Relaxed structures from a DFT study of the reaction B-N + HCl → B-Cl + H-N of one molecule with one B-N bond in amorphous sp²-bonded BN

They can include metastable forms, forms that only their symmetry keeps from distorting, and reference structures, such as a clean host or a free molecule. Many lattices were held, and may come from another functional. Learned potentials proposed many of the starting structures, and made any amorphous part.

A cell of the film with the gas or its products, at a minimum along the reaction's path (66 B, 1 Cl, 1 H and 66 N atoms), relaxed in r2SCAN+rVV10:
134
Lattice="10.8452 0.2062 -0.0122 0.2051 10.6247 0.0853 -0.0116 0.0853 10.9186" pbc="T T T"
N 4.768 0.282 0.11
N 6.804 1.65 0.135
B 10.433 2.674 0.249
N 2.512 3.767 0.274
B 3.403 4.924 0.376
N 10.842 1.304 0.582
B 1.067 7.744 0.614
B 1.42 1.164 0.916
N 10.604 7.465 0.895
N 8.891 4.994 1.041
B 5.682 5.655 0.996
B 10.162 10.773 0.954
B 3.234 8.939 1.145
N 0.117 3.497 1.175
N 4.47 4.941 1.339
B 1.509 3.711 1.376
B 6.986 1.271 1.525
N 2.02 8.242 1.614
B 5.039 10.563 1.565
B 10.04 4.593 1.827
B 8.133 6.028 1.786
N 6.696 5.953 2.001
N 4.12 9.58 2.089
N 2.004 1.234 2.236
B 10.065 7.636 2.207
N 5.84 0.677 2.261
N 8.151 1.759 2.3
N 9.776 10.403 2.341
B 2.889 2.415 2.506
B 4.556 4.12 2.541
N 2.155 3.722 2.641
N 4.264 2.639 2.668
N 8.889 6.947 2.664
B 8.948 0.798 3.049
B 5.463 1.863 2.968
B 1.551 7.924 2.995
N 10.273 4.995 3.224
N 10.945 8.331 3.163
B 10.76 9.741 3.199
B 1.776 0.422 3.419
B 7.792 2.684 3.351
B 6.274 5.761 3.405
N 5.34 4.678 3.587
B 3.962 9.707 3.558
B 9.552 6.153 3.714
N 6.43 2.574 3.779
B 1.741 3.971 4.005
N 3.039 0.151 4.099
B 10.2 3.763 4.07
N 2.291 7.364 4.067
N 0.754 10.433 4.058
N 8.843 3.274 4.233
N 4.472 8.718 4.445
N 9.15 0.899 4.54
B 5.79 3.655 4.51
B 3.711 7.478 4.452
N 0.671 3.125 4.626
N 2.48 4.991 4.657
N 6.772 6.402 4.654
B 10.513 0.666 4.948
B 1.724 6.238 4.871
N 9.352 6.352 5.138
B 8.668 2.155 5.219
N 4.342 6.442 5.181
B 7.964 6.026 5.408
B 3.291 0.566 5.453
B 1.194 2.089 5.486
B 5.679 6.928 5.47
B 3.498 5.367 5.609
N 2.627 1.829 5.83
B 4.876 9.094 5.816
N 5.768 3.644 5.951
N 0.222 1.2 6.135
N 0.908 6.139 6.085
B 10.323 6.227 6.219
B 7.218 3.814 6.315
N 8.028 2.544 6.432
N 4.408 10.388 6.37
N 5.695 8.068 6.452
N 7.718 5.126 6.553
B 5.258 2.495 6.716
N 5.994 1.277 7.048
N 3.18 5.242 7.032
Cl 9.39 9.348 7.045
B 1.808 5.717 7.229
B 2.81 2.092 7.281
B 5.011 0.22 7.446
B 7.334 1.7 7.425
B 0.406 1.278 7.551
N 4.083 2.625 7.634
N 9.792 5.959 7.558
B 8.401 5.592 7.729
H 9.672 10.481 7.695
B 4.304 5.538 7.923
B 5.593 7.756 7.886
N 1.707 1.685 8.135
N 4.566 6.911 8.442
N 5.263 4.6 8.546
N 10.192 1.214 8.569
N 1.267 5.877 8.558
B 10.678 5.97 8.678
N 7.813 1.8 8.773
B 4.644 3.316 8.81
N 6.675 8.213 8.783
N 5.192 10.175 8.819
N 7.577 5.888 8.913
B 9.193 2.215 9.101
B 6.516 9.553 9.186
B 6.267 5.459 9.329
B 7.672 7.345 9.333
B 1.787 0.986 9.417
N 1.374 10.252 9.548
B 10.806 10.818 9.634
B 1.975 6.537 9.659
B 7.353 1.038 9.925
B 4.486 6.577 9.895
N 7.563 10.181 9.921
N 10.093 5.819 10.001
B 2.076 9.081 9.964
N 4.491 2.668 10.118
N 9.553 3.234 10.113
N 1.378 7.8 10.093
N 8.725 7.938 10.145
B 4.426 10.126 10.121
B 8.712 9.397 10.269
N 3.211 6.09 10.352
N 5.733 6.182 10.524
B 3.084 2.689 10.632
B 9.388 4.726 10.566
B 9.816 7.116 10.647
N 3.416 9.197 10.587
N 9.881 10.198 10.649
N 2.249 1.506 10.661
B 5.329 1.645 10.685

A cell of the film after the reaction (66 B, 1 Cl, 1 H and 66 N atoms), relaxed in r2SCAN+rVV10:
134
Lattice="10.8452 0.2062 -0.0122 0.2051 10.6247 0.0853 -0.0116 0.0853 10.9186" pbc="T T T"
N 4.762 0.293 0.12
N 6.799 1.657 0.146
B 10.441 2.673 0.242
N 2.518 3.763 0.258
B 3.411 4.918 0.361
N 10.83 1.325 0.587
B 1.071 7.741 0.62
B 1.412 1.167 0.898
N 10.608 7.452 0.902
B 10.184 10.77 0.858
N 8.883 4.989 1.038
B 5.682 5.656 0.992
N 0.125 3.514 1.154
B 3.228 8.946 1.154
N 4.474 4.938 1.328
B 1.515 3.722 1.358
B 6.98 1.267 1.533
N 2.014 8.251 1.626
B 5.035 10.566 1.572
B 10.038 4.588 1.819
B 8.128 6.028 1.784
N 6.692 5.953 2.002
N 4.118 9.582 2.096
N 2.016 1.242 2.213
B 10.064 7.627 2.212
N 5.838 0.673 2.271
N 8.147 1.745 2.303
N 9.778 10.393 2.27
B 2.894 2.421 2.485
B 4.552 4.122 2.534
N 2.167 3.737 2.622
N 4.267 2.641 2.662
N 8.885 6.94 2.666
B 8.947 0.762 3.012
B 5.463 1.867 2.967
B 1.544 7.929 3.004
B 10.759 9.74 3.14
N 10.259 4.979 3.219
N 10.935 8.329 3.167
B 1.786 0.431 3.39
B 7.798 2.667 3.355
B 6.267 5.759 3.404
N 5.329 4.68 3.586
B 3.957 9.713 3.563
B 9.543 6.139 3.713
N 6.433 2.58 3.775
B 1.751 3.982 3.984
N 0.755 10.436 3.996
N 3.037 0.164 4.097
B 10.207 3.745 4.061
N 2.282 7.368 4.076
N 8.862 3.233 4.24
N 4.461 8.723 4.45
N 9.14 0.838 4.528
B 5.782 3.655 4.507
B 3.703 7.483 4.457
N 0.689 3.127 4.599
N 2.482 4.995 4.653
N 6.769 6.393 4.657
B 10.523 0.647 4.896
B 1.717 6.237 4.873
N 9.345 6.332 5.139
B 8.669 2.109 5.213
N 4.341 6.447 5.182
B 1.215 2.092 5.446
B 7.958 6.009 5.41
B 3.29 0.572 5.454
B 5.677 6.93 5.468
B 3.496 5.372 5.608
N 2.634 1.837 5.833
B 4.87 9.096 5.819
N 5.759 3.634 5.948
N 0.243 1.191 6.067
N 0.899 6.124 6.084
B 10.316 6.203 6.219
B 7.215 3.793 6.309
N 8.017 2.509 6.428
N 5.698 8.073 6.446
N 4.4 10.388 6.376
N 7.714 5.101 6.553
B 5.23 2.503 6.721
N 3.176 5.249 7.031
N 5.965 1.286 7.074
B 1.801 5.717 7.23
B 2.785 2.108 7.287
B 7.303 1.703 7.44
B 4.991 0.216 7.461
B 0.417 1.301 7.472
N 4.055 2.637 7.642
N 9.789 5.925 7.558
B 8.397 5.573 7.731
H 9.423 0.801 7.768
B 4.299 5.545 7.921
B 5.602 7.758 7.879
Cl 10.226 9.197 7.888
N 1.654 1.707 8.13
N 10.105 1.23 8.398
N 4.573 6.915 8.437
N 5.255 4.599 8.545
N 1.262 5.883 8.559
B 10.673 5.972 8.68
N 7.802 1.791 8.79
B 4.632 3.321 8.815
N 6.687 8.212 8.771
N 5.182 10.165 8.829
N 7.57 5.874 8.912
B 9.17 2.253 9.119
B 6.506 9.544 9.2
B 6.262 5.45 9.327
B 10.721 10.406 9.297
B 1.729 0.973 9.414
B 7.647 7.326 9.368
N 1.364 10.242 9.52
B 1.975 6.542 9.658
B 4.49 6.582 9.89
B 7.343 1.024 9.95
N 10.083 5.823 10
B 2.082 9.091 9.957
N 7.538 10.166 9.962
N 4.49 2.666 10.115
N 9.548 3.241 10.11
N 1.396 7.8 10.111
B 4.417 10.135 10.133
N 8.659 7.9 10.238
N 3.217 6.086 10.34
B 8.68 9.366 10.314
N 5.738 6.189 10.52
N 2.238 1.5 10.64
B 3.076 2.679 10.615
B 9.379 4.732 10.564
N 3.41 9.211 10.602
N 9.888 10.155 10.576
B 5.325 1.652 10.693
B 9.791 7.101 10.678

A cell of the film with the gas or its products, at a minimum along the reaction's path (66 B, 1 Cl, 1 H and 66 N atoms), relaxed in r2SCAN+rVV10:
134
Lattice="10.8452 0.2062 -0.0122 0.2051 10.6247 0.0853 -0.0116 0.0853 10.9186" pbc="T T T"
N 4.719 0.281 0.078
N 6.758 1.648 0.11
B 10.4 2.68 0.218
N 2.493 3.757 0.239
B 3.383 4.913 0.351
N 10.795 1.326 0.603
B 1.028 7.742 0.581
B 1.381 1.17 0.876
N 10.557 7.485 0.86
B 10.133 10.78 0.892
N 8.86 4.996 1.009
B 5.659 5.652 0.967
N 0.096 3.515 1.127
B 3.196 8.926 1.103
B 1.485 3.714 1.336
N 4.451 4.936 1.314
B 6.943 1.25 1.491
B 5 10.549 1.528
N 1.988 8.227 1.579
B 10.012 4.589 1.789
B 8.107 6.027 1.758
N 6.671 5.962 1.974
N 4.094 9.55 2.046
N 5.801 0.656 2.231
N 2.009 1.233 2.179
B 10.033 7.634 2.18
N 8.116 1.709 2.274
N 9.736 10.359 2.278
B 2.878 2.42 2.453
B 4.552 4.112 2.511
N 4.25 2.638 2.636
N 2.135 3.72 2.598
N 8.868 6.936 2.643
B 5.438 1.849 2.936
B 8.896 0.728 2.999
B 1.53 7.907 2.962
N 10.926 8.322 3.136
B 10.744 9.731 3.132
N 10.238 4.969 3.19
B 7.777 2.639 3.324
B 1.778 0.421 3.354
B 6.26 5.757 3.38
B 3.944 9.679 3.515
N 5.341 4.663 3.557
N 6.415 2.551 3.748
B 9.529 6.129 3.684
N 3.022 0.126 4.05
B 10.189 3.733 4.031
B 1.729 3.962 3.962
N 2.272 7.348 4.031
N 0.73 10.457 3.971
N 8.853 3.2 4.2
B 3.695 7.456 4.413
N 4.456 8.695 4.406
N 9.095 0.798 4.525
B 5.784 3.636 4.481
N 0.665 3.115 4.581
N 2.463 4.979 4.623
N 6.757 6.39 4.635
B 1.705 6.224 4.839
B 10.515 0.665 4.88
N 9.335 6.318 5.106
N 4.326 6.421 5.144
B 8.659 2.103 5.198
B 3.272 0.547 5.403
B 1.185 2.077 5.433
B 7.949 6.003 5.383
B 5.658 6.912 5.446
B 3.478 5.353 5.578
H 8.921 10.09 5.712
N 2.614 1.812 5.774
B 4.85 9.076 5.78
N 5.764 3.619 5.919
N 0.192 1.196 6.067
N 0.889 6.128 6.054
B 10.304 6.217 6.186
B 7.213 3.78 6.286
N 4.385 10.373 6.326
N 8.014 2.502 6.399
N 5.656 8.05 6.428
N 7.714 5.09 6.525
B 5.248 2.471 6.68
Cl 8.972 9.279 6.772
N 5.978 1.25 7.017
N 3.158 5.23 7
B 2.792 2.072 7.227
B 1.786 5.705 7.199
B 4.979 0.206 7.411
B 7.321 1.667 7.402
B 0.365 1.284 7.495
N 9.769 5.968 7.528
N 4.065 2.608 7.584
B 8.38 5.587 7.698
B 4.276 5.528 7.893
B 5.55 7.749 7.863
N 1.684 1.668 8.066
N 4.527 6.9 8.418
N 10.185 1.272 8.539
N 5.238 4.591 8.51
N 1.245 5.865 8.529
B 10.653 5.972 8.648
N 7.787 1.801 8.751
B 4.617 3.303 8.765
N 6.623 8.213 8.764
N 5.139 10.17 8.787
N 7.546 5.895 8.871
B 9.168 2.226 9.07
B 6.463 9.554 9.163
B 6.24 5.454 9.294
B 7.64 7.353 9.289
B 1.728 0.978 9.357
N 1.321 10.239 9.474
B 10.741 10.808 9.505
B 1.946 6.528 9.633
B 7.317 1.044 9.896
B 4.455 6.564 9.87
B 2.022 9.078 9.915
N 7.511 10.187 9.889
N 10.062 5.831 9.97
N 4.451 2.656 10.07
N 9.516 3.247 10.088
N 1.335 7.789 10.059
N 8.707 7.96 10.072
B 4.37 10.13 10.085
B 8.675 9.418 10.211
N 3.18 6.087 10.335
B 9.36 4.733 10.536
N 5.705 6.169 10.492
N 3.357 9.204 10.549
N 2.187 1.506 10.6
B 3.04 2.679 10.577
B 9.787 7.136 10.598
N 9.84 10.231 10.575
B 5.285 1.64 10.652

A cell of the film after the reaction (66 B, 1 Cl, 1 H and 66 N atoms), relaxed in r2SCAN+rVV10:
134
Lattice="10.8452 0.2062 -0.0122 0.2051 10.6247 0.0853 -0.0116 0.0853 10.9186" pbc="T T T"
N 6.716 1.668 0.048
N 4.696 0.287 0.062
B 10.384 2.668 0.242
N 2.455 3.798 0.248
B 3.36 4.944 0.333
N 10.785 1.312 0.617
B 1.022 7.735 0.596
B 1.359 1.179 0.923
N 10.556 7.464 0.878
B 10.128 10.77 0.93
N 8.847 4.984 1.018
B 5.64 5.663 0.959
B 3.19 8.93 1.118
N 0.078 3.498 1.153
N 4.42 4.963 1.3
B 6.92 1.29 1.429
B 1.464 3.73 1.357
B 4.975 10.581 1.521
N 1.98 8.228 1.595
B 9.988 4.566 1.812
B 8.093 6.013 1.765
N 6.654 5.951 1.971
N 4.067 9.592 2.056
N 5.786 0.703 2.197
N 1.952 1.246 2.234
N 8.119 1.736 2.153
B 10.024 7.614 2.196
N 9.738 10.369 2.326
B 2.84 2.424 2.49
B 4.483 4.149 2.509
N 4.213 2.66 2.63
N 2.109 3.736 2.625
N 8.855 6.916 2.653
B 5.433 1.909 2.884
B 8.766 0.697 2.967
B 1.514 7.915 2.981
B 7.799 2.646 3.237
N 10.203 4.932 3.216
N 10.905 8.309 3.151
B 10.71 9.716 3.211
B 1.715 0.441 3.409
B 6.221 5.763 3.371
B 3.912 9.711 3.526
N 6.428 2.642 3.64
N 5.261 4.706 3.559
B 9.511 6.104 3.697
B 1.716 3.959 4.002
N 2.986 0.145 4.078
B 10.186 3.679 4.051
N 2.255 7.364 4.059
N 0.727 10.401 4.074
N 8.894 3.076 4.157
B 5.773 3.668 4.438
B 3.675 7.484 4.44
N 4.441 8.72 4.404
N 8.593 0.712 4.465
N 0.662 3.105 4.632
N 2.467 4.987 4.629
N 6.739 6.378 4.628
B 1.696 6.222 4.85
H 8.517 10.471 5.004
B 8.541 2 5.141
N 9.316 6.317 5.117
N 4.307 6.454 5.182
B 3.274 0.567 5.421
B 7.929 5.996 5.384
B 5.652 6.922 5.443
B 1.175 2.061 5.461
B 0.278 10.551 5.456
B 3.47 5.364 5.591
N 2.617 1.825 5.804
B 4.859 9.098 5.77
N 5.774 3.599 5.878
N 0.266 1.124 6.144
N 0.874 6.088 6.055
B 10.291 6.194 6.191
B 7.224 3.763 6.266
Cl 10.419 9.352 6.338
N 4.392 10.385 6.33
N 8.03 2.505 6.392
N 5.692 8.078 6.403
N 7.694 5.084 6.523
B 5.261 2.469 6.66
N 5.993 1.246 7.012
N 3.15 5.222 7.012
B 1.774 5.688 7.203
B 2.817 2.074 7.253
B 4.991 0.209 7.413
B 7.33 1.685 7.393
N 9.757 5.952 7.533
B 0.425 1.275 7.584
N 4.094 2.61 7.584
B 8.369 5.573 7.697
B 5.578 7.76 7.835
B 4.28 5.535 7.89
N 1.734 1.668 8.13
N 4.551 6.915 8.391
N 5.242 4.6 8.509
N 1.23 5.869 8.53
N 10.217 1.269 8.589
N 7.811 1.796 8.733
B 10.64 5.963 8.654
N 6.665 8.219 8.724
B 4.614 3.316 8.764
N 5.154 10.157 8.783
N 7.547 5.891 8.873
B 9.182 2.225 9.08
B 6.485 9.553 9.146
B 6.238 5.463 9.294
B 7.659 7.35 9.279
B 1.759 0.98 9.427
N 1.344 10.246 9.536
B 1.936 6.536 9.624
B 10.763 10.813 9.57
B 4.46 6.587 9.847
B 7.312 1.048 9.869
B 2.032 9.068 9.94
N 7.529 10.188 9.877
N 10.056 5.82 9.979
N 4.408 2.677 10.069
N 9.512 3.241 10.102
N 1.326 7.789 10.072
N 8.714 7.954 10.08
B 4.379 10.108 10.083
B 8.685 9.412 10.222
N 3.184 6.1 10.295
B 9.355 4.723 10.549
N 5.702 6.191 10.486
B 5.248 1.649 10.621
B 3.012 2.714 10.604
B 9.788 7.124 10.612
N 3.378 9.173 10.558
N 9.845 10.214 10.614
N 2.183 1.527 10.667

A cell of the film after the reaction (66 B, 1 Cl, 1 H and 66 N atoms), relaxed in r2SCAN+rVV10:
134
Lattice="10.9552 0.1116 -0.0539 0.1115 10.958 -0.0725 -0.0525 -0.0723 10.4392" pbc="T T T"
B 2.274 9.945 -0.03
B 9.722 10.378 0.03
N 8.1 5.579 0.185
B 8.71 6.98 0.243
N 9.96 0.863 0.291
B 3.914 1.916 0.307
B 4.799 6.786 0.266
B 5.758 0.164 0.437
N 3.335 7.02 0.395
Cl 1.837 4.328 0.547
N 10.177 7.144 0.517
B 0.399 0.651 0.591
N 6.664 3.527 0.608
B 6.763 5.059 0.62
N 5.593 5.878 1.107
B 10.911 8.231 1.12
N 10.191 9.55 1.199
N 7.721 1.323 1.323
B 9.175 1.305 1.399
N 2.664 10.101 1.353
B 2.549 6.984 1.548
N 3.289 1.685 1.612
B 7.37 2.767 1.607
N 1.344 7.962 1.637
B 2.363 0.604 1.745
N 5.924 10.917 1.844
N 0.955 0.971 1.859
B 7.245 0.149 2.049
B 1.879 9.26 2.21
B 9.618 9.739 2.52
B 5.112 5.812 2.557
N 9.684 1.553 2.721
N 3.197 6.243 2.66
N 8.19 10.126 2.658
B 3.201 2.528 2.795
B 0.151 1.486 2.899
N 7.919 3.226 2.875
B 3.252 4.779 2.929
B 5.325 10.289 2.988
N 2.324 3.702 3.076
N 4.637 4.495 3.065
B 7.441 9.071 3.318
N 5.789 6.761 3.492
B 8.631 2.155 3.589
N 6.042 9.194 3.558
N 1.761 9.625 3.629
B 7.212 6.669 3.749
N 8.087 7.849 3.727
N 10.269 9.078 3.683
N 4.106 10.731 3.745
B 2.91 7.07 3.848
B 5.21 8.044 3.766
N 4.12 2.294 3.883
B 5.008 3.438 3.941
B 1.205 3.513 3.908
B 7.333 4.104 3.884
B 9.524 7.882 3.979
N 3.781 8.238 4.042
B 3.224 9.596 3.974
N 0.675 2.152 4.063
N 7.839 5.427 4.127
B 4.491 1.04 4.388
N 10.125 6.635 4.44
B 0.623 9.167 4.382
B 0.509 6.007 4.465
N 6.273 3.38 4.609
N 1.739 6.83 4.564
N 0.579 4.564 4.69
N 8.118 1.763 4.931
B 6.667 2.062 5.024
B 8.93 5.891 4.988
B 0.083 1.833 5.294
N 5.629 1.067 5.362
N 10.258 0.774 5.651
B 1.654 7.575 5.832
N 0.83 8.758 5.807
B 8.848 1.006 5.952
B 0.285 4.155 6.024
N 0.307 2.779 6.33
N 8.81 6.024 6.387
B 5.208 1.106 6.746
H 2.514 4.045 6.695
B 10.826 0.253 6.86
B 10.81 8.841 6.867
N 3.361 4.525 6.98
B 10.151 6.311 6.954
N 2.138 6.926 7.038
B 3.311 5.985 7.13
N 0.021 4.997 7.159
N 8.328 0.655 7.33
N 4.296 2.134 7.314
B 4.48 3.635 7.272
N 10.301 10.04 7.372
B 8.012 5.688 7.531
N 4.558 6.562 7.488
N 10.657 7.509 7.454
B 0.687 2.293 7.587
N 5.77 4.291 7.606
N 5.907 0.278 7.741
N 0.784 0.884 7.712
B 5.73 5.747 7.668
N 4.695 9.147 7.947
B 7.083 1.113 8.008
N 6.951 6.518 8.048
B 1.063 6.986 8.001
B 9.107 10.551 8.03
B 7.003 3.673 8.195
N 8.2 4.431 8.308
B 4.785 7.763 8.319
N 3.02 0.146 8.4
B 3.56 1.53 8.401
B 0.084 4.412 8.445
B 5.705 10.129 8.449
B 3.469 9.706 8.465
B 1.589 0.303 8.735
N 0.9 3.224 8.658
N 6.914 2.333 8.76
B 6.726 7.174 9.323
N 1.211 6.757 9.41
N 2.617 8.912 9.372
N 8.806 9.98 9.371
N 10.275 5.168 9.452
N 3.097 2.341 9.586
B 1.933 3.159 9.629
B 8.866 4.881 9.56
N 5.335 7.387 9.613
B 2.392 7.534 9.84
N 6.326 10.054 9.834
B 7.603 9.289 9.861
B 6.207 2.386 10.03
B 10.924 6.327 10.014
N 1.303 10.888 9.963
N 7.729 7.864 10.166
N 5.185 1.389 10.388

A cell of the film after the reaction (66 B, 1 Cl, 1 H and 66 N atoms), relaxed in r2SCAN+rVV10:
134
Lattice="10.9926 0.2315 -0.1493 0.2331 10.9581 -0.2662 -0.1488 -0.2657 10.8609" pbc="T T T"
N 8.974 0.807 -0.11
N 10.719 7.514 -0.053
B 9.36 7.942 -0.009
N 8.137 7.135 0.118
B 8.04 1.863 0.16
B 11.095 6.107 0.267
B 8.904 10.524 0.322
N 4.438 1.73 0.588
B 5.255 8.554 0.64
N 3.846 8.836 0.632
B 3.342 0.767 0.704
N 7.763 4.627 0.736
B 8.018 6.038 1.061
B 2.073 3.281 1.175
N 7.727 2.176 1.523
N 8.194 10.7 1.609
N 0.792 5.632 1.681
N 6.172 9.023 1.705
B 3.215 9.617 1.69
B 6.772 10.39 1.741
B 5.257 1.87 1.836
B 7.872 3.58 1.792
N 3.005 4.255 1.753
B 2.247 5.481 1.877
N 3.268 0.059 1.982
Cl 1.061 2.312 2.259
N 5.667 0.53 2.366
N 2.864 6.668 2.354
B 8.08 1.111 2.482
B 4.291 4.165 2.473
N 8.373 6.285 2.455
N 2.354 9.073 2.683
N 5.004 2.92 2.807
B 4.202 6.639 2.847
B 1.963 7.721 2.781
B 4.292 0.454 2.926
N 8.506 3.851 3.037
B 9.112 5.131 2.979
N 4.87 5.38 2.985
B 0.284 6.123 3.036
B 6.111 8.429 3
N 4.846 7.8 3.441
N 10.404 5.376 3.494
B 7.606 6.83 3.54
N 0.823 7.33 3.615
N 8.585 1.439 3.807
B 9.047 2.832 3.9
N 7.305 8.275 3.855
B 2.36 9.703 3.976
N 4.225 1.163 4.224
B 4.949 2.403 4.245
B 5.51 5.506 4.326
N 6.858 5.881 4.518
N 3.765 9.902 4.46
B 4.246 8.481 4.565
N 1.127 9.593 4.746
B 10.432 4.718 4.779
B 0.585 8.243 4.768
N 10.043 3.286 4.865
B 4.415 0.027 5.045
B 8.978 0.709 5.049
B 7.693 8.21 5.246
N 10.395 0.899 5.495
N 5.38 3.002 5.521
N 4.563 5.351 5.486
N 8.633 7.092 5.506
B 7.752 5.9 5.63
B 0.74 10.711 5.642
B 10.74 2.311 5.676
B 10.011 6.954 5.79
N 4.086 7.845 5.817
N 10.468 5.559 5.933
N 10.973 8.057 5.886
B 7.025 10.319 5.88
N 5.531 0.02 6.013
N 8.121 0.049 6.029
B 4.53 4.059 6.087
B 3.887 6.421 6.151
N 7.089 8.926 6.346
N 8.098 5.01 6.69
B 5.825 2.334 6.779
N 0.793 2.487 6.764
B 9.53 4.871 6.824
B 4.45 8.678 6.944
N 1.446 0.067 6.956
B 4.635 0.201 7.222
B 2.529 9.927 7.192
N 3.688 3.779 7.267
N 2.96 6.171 7.265
B 0.601 8.126 7.303
N 3.987 10.049 7.269
B 8.641 0.019 7.426
B 1.559 1.428 7.399
N 1.992 8.599 7.412
N 6.986 2.822 7.547
N 4.771 1.584 7.592
B 0.555 3.646 7.649
B 6.691 8.263 7.63
B 7.627 4.127 7.736
B 2.753 4.785 7.725
N 10.149 4.09 7.836
B 3.637 2.429 7.854
N 5.315 7.98 7.891
N 9.158 9.754 7.896
B 2.689 7.433 7.996
N 8.803 1.157 8.324
N 1.528 4.381 8.449
N 2.477 1.798 8.475
N 10.936 8.239 8.49
B 10.483 9.677 8.491
B 7.725 2.078 8.594
N 7.544 7.983 8.752
B 8.57 8.94 8.954
N 8.176 4.556 9.085
B 9.674 4.594 9.099
N 11.068 10.823 9.118
B 4.774 7.643 9.183
N 3.323 7.577 9.291
B 9.532 0.584 9.509
B 1.075 4.014 9.798
B 2.086 1.719 9.852
N 7.445 2.446 9.972
B 7.039 7.421 10.041
B 0.369 7.956 10.05
N 10.73 4.803 10.111
B 1.306 10.328 10.082
B 7.649 3.852 10.242
N 5.632 7.58 10.341
B 2.808 8.32 10.417
N 9.002 9.064 10.392
N 1.446 8.899 10.463
N 2.078 0.418 10.594
N 1.758 2.971 10.579
H 4.323 2.167 10.718

A cell of the film after the reaction (66 B, 1 Cl, 1 H and 66 N atoms), relaxed in r2SCAN+rVV10:
134
Lattice="10.9926 0.2315 -0.1493 0.2331 10.9581 -0.2662 -0.1488 -0.2657 10.8609" pbc="T T T"
N 10.76 7.325 -0.153
B 9.394 7.755 -0.148
N 8.869 0.798 0.032
N 8.112 7.074 0.042
B 7.895 1.842 0.247
B 0.155 5.706 0.399
B 5.209 8.595 0.642
N 3.797 8.873 0.616
B 3.016 3.251 0.702
N 7.713 4.627 0.748
B 2.968 0.841 0.81
N 3.839 2.049 0.847
B 9.158 10.86 0.933
B 7.973 6.033 1.045
N 7.624 2.234 1.606
N 3.268 4.366 1.564
N 0.871 5.536 1.666
N 6.126 9.104 1.695
B 3.115 9.592 1.685
B 6.618 10.52 1.689
Cl 10.735 10.508 1.685
B 4.938 1.996 1.802
B 7.779 3.626 1.844
B 2.338 5.453 1.806
N 8.017 10.82 1.817
N 2.998 0.062 2.021
N 5.414 0.619 2.095
N 8.321 6.317 2.438
N 2.89 6.64 2.38
B 4.439 4.292 2.458
B 7.871 1.24 2.644
N 2.328 9.008 2.695
B 4.133 0.496 2.825
N 5.052 3.025 2.83
B 1.965 7.658 2.792
B 4.234 6.704 2.857
B 9.061 5.169 2.979
N 4.961 5.487 3.009
B 0.31 6.061 2.992
B 6.113 8.499 2.996
N 8.411 3.917 3.091
N 4.834 7.893 3.427
N 10.376 5.369 3.455
B 7.574 6.856 3.539
N 0.811 7.275 3.582
N 8.391 1.554 3.95
N 7.303 8.298 3.857
B 8.938 2.906 3.967
B 2.286 9.692 3.962
N 4.219 1.177 4.132
B 4.972 2.425 4.205
B 5.535 5.539 4.364
N 3.665 9.933 4.465
N 6.87 5.913 4.563
B 4.199 8.522 4.555
B 0.543 8.208 4.71
N 1.038 9.577 4.698
B 10.408 4.725 4.756
N 10.019 3.298 4.852
B 4.347 0.045 4.973
B 8.859 0.749 5.111
B 7.647 8.222 5.268
N 10.301 0.891 5.487
N 5.374 2.98 5.516
N 4.566 5.339 5.492
B 10.697 2.297 5.642
N 8.596 7.122 5.59
B 0.638 10.672 5.615
B 7.741 5.918 5.69
B 9.979 6.95 5.797
N 4.045 7.838 5.785
N 10.969 8.021 5.834
N 5.451 0.018 5.948
N 10.421 5.548 5.918
B 6.935 10.318 5.869
N 8.03 0.037 6.069
B 4.527 4.038 6.08
B 3.864 6.41 6.13
N 6.968 8.923 6.337
N 0.78 2.452 6.706
N 8.075 4.98 6.721
B 5.803 2.305 6.773
B 9.51 4.84 6.823
N 1.349 0.004 6.933
B 4.38 8.662 6.925
B 4.579 0.186 7.173
N 3.669 3.748 7.248
N 2.939 6.143 7.244
B 0.618 8.06 7.234
B 2.482 9.895 7.154
N 3.934 10.042 7.239
B 8.784 10.879 7.19
B 1.511 1.369 7.339
N 1.994 8.554 7.376
N 4.745 1.556 7.574
N 6.961 2.769 7.568
B 0.544 3.605 7.608
B 6.587 8.255 7.62
B 2.737 4.753 7.697
B 3.608 2.393 7.825
N 10.141 4.032 7.804
B 7.626 4.059 7.752
N 9.142 9.599 7.773
N 5.221 7.961 7.894
B 2.67 7.39 7.991
N 8.627 0.995 8.443
N 2.444 1.708 8.401
N 1.508 4.347 8.409
N 10.951 8.14 8.404
B 10.445 9.569 8.381
B 7.602 1.994 8.662
N 7.447 7.951 8.72
B 8.55 8.816 8.857
N 8.198 4.439 9.108
B 9.684 4.464 9.101
N 10.905 10.7 9.148
B 4.718 7.619 9.199
N 3.272 7.512 9.308
B 9.395 0.498 9.629
B 2.063 1.651 9.769
B 1.113 3.938 9.77
N 7.313 2.4 10.028
B 6.984 7.402 10.026
B 0.393 7.797 9.953
N 10.751 4.613 10.118
B 1.17 10.243 10.064
N 9.071 8.856 10.236
B 7.601 3.802 10.268
N 5.584 7.588 10.358
B 2.769 8.292 10.407
N 1.393 8.817 10.402
H 9.921 9.39 10.364
N 1.927 2.958 10.49
N 1.872 0.401 10.579
